First-principles data

Formula, Symmetry, System, Theory, Remark, Result, expt.
Sr2Rh3Zn (01-12) surface, "R-3m, no. 166", -, r2SCAN, -, surface energy 1.09 J/m², -
Sc3RhO6, R-3, -, DD-r²SCANH with spin-orbit coupling, -, DD-r2SCANH minimum direct gap minus fundamental gap 0.00 eV, -
HoTaO4, "P2/c, no. 13", -, HSE06, 4f levels left out, computed energy gap 5.70 eV, -
Ba2VO4 (011) surface, "P2_1/c, no. 14", on: cation, r²SCAN+U, -, E_ads(CO) on a metal or metalloid ion -1.18 eV, -
rock-salt ZrN (100) surface, "Fm-3m, no. 225", -, r²SCAN+rVV10, -, work function 2.19 eV, ZrN (Fm-3m): work function = 3.9 eV
VGe (210) surface, "P2_13, no. 198", -, r2SCAN, -, surface energy 1.75 J/m², -
CaPt7(SO4)8, "P-1, no. 2", -, HSE06, -, enthalpy of formation -1.11 eV atom⁻¹, -
PbTi4(PO4)6, "R-3, no. 148", gap: HSE06, "the Bethe-Salpeter equation (on r²SCAN's bands, from HSE06's gap)", -, first optically allowed excitonic transition energy (using the HSE06 bandgap) 3.30 eV, -